First-principles data

Calculations on the (010) La2FeCoCGe2 surface (#8) (film thickness 6.0 Å) with HSE06 yield a work function φ of 3.5 eV.
Calculations on Co on the Cu site (Co_Cu) in Sr2Cu2HfSe5 (#12) (25% Co doping) with r²SCAN+rVV10 yield a total magnetic moment per cell of 2 Bohr magnetons and a largest single-site spin moment (m_max) of 1.930 Bohr magnetons.
With PET-MAD-S 1.6 (machine-learned potential), we obtain for Ba5Ga2Al3Sn (P-6m2) an enthalpy of formation of -0.6 eV atom⁻¹.
Calculations on Ge on the Sb site (Ge_Sb) in In4AlP3Sb2 (#119) (sublattice concentration 1/6) with HSE06 yield a calculated highest occupied to lowest unoccupied eigenvalue gap of 0.000 eV.
Calculations on the (100) TiMo8 surface (#139) (film thickness 9.4 Å) with HSE06 yield an average DOS within approximately ±0.2 eV of the Fermi level of 0.522 states/eV per atom.
Calculations on the (100) surface of Ba4SbTe2Br (I4/mmm) (6.9 Å film) with LDA yield a valence band maximum below the vacuum level of 3.6 eV.
With TM, we obtain for a (11-20) film of SrCuAs (about 8 Å thick (on the ordered crystal's own axes)) a valence band maximum below the vacuum level of 3.3 eV.
With HSE03, we obtain for the (001) Nb2W surface (#139) (film thickness 19.4 Å) an average DOS within approximately ±0.2 eV of the Fermi level of 0.831 states/eV per atom.
With HSE06, we obtain for IrIn2O6 (P42/mnm) a net magnetic moment μ of 0.1 Bohr magnetons per atom.
Calculations on the (110) surface of NbO (Pm-3m) (3.9 Å film) with r²SCAN yield an average DOS within approximately ±0.2 eV of the Fermi level of 0.780 states/eV per atom.
With rVV10, we obtain for a sheet of MgPSe3 (R-3) (3 layers) an energy of cleavage of 0.3 J/m².
With HISS+SOC, we obtain for the (010) RbC surface (#62) (film thickness 7.0 Å) a CBM depth below vacuum of 0.7 eV.